Computed values

AlGa2N2As (Imm2, orthorhombic), (100)-oriented surface, slab thickness = 3.4 Å by r²SCAN => conduction band minimum below the vacuum level 3.63 eV
orthorhombic LaYO3 (Pnma), (100) surface, 6.0 Å film by vdW-DF-cx => conduction band minimum below the vacuum level 1.77 eV
H2Cd2O3, sheet by r2SCAN+D4 => conduction band minimum below the vacuum level 2.41 eV
Cs5AgBr4 (I4/mmm), (110) surface, 10.8 Å film by r²SCAN => conduction band minimum below the vacuum level 1.46 eV